{"formula": "diamond cubic silicon", "case": "Sn_Si–Ni_i pair, charge +1, spin 1/2, about Cs symmetry, nucleus: Si with 4 Si at 2.34 to 2.37 Å, 4.46 Å from the atom with the most spin, mean of 2 alike", "xc": "DFT-HSE06", "remark": "sensitive to the k-mesh; the isotropic part lacks core polarization", "Fermi-contact hyperfine coupling a for silicon-29 [MHz]": -7.87, "²⁹Si anisotropic hyperfine parameter b (with A∥ = a + 2b) [MHz]": -2.67}
{"formula": "4H-silicon carbide", "case": "Si_C–Ti_Si pair, 4H polytype, charge +1, spin 1/2, on the quasi-cubic site of C and the quasi-cubic site of Si, about C3v symmetry, nucleus: Si with 3 Si at 2.19 to 2.20 Å and 1 Ti at 2.49 Å, part of the defect and with the most spin", "xc": "DFT-HSE06", "remark": "the isotropic part lacks core polarization", "Fermi-contact hyperfine coupling a for silicon-29 [MHz]": -124, "²⁹Si anisotropic hyperfine parameter b (with A∥ = a + 2b) [MHz]": -52.2}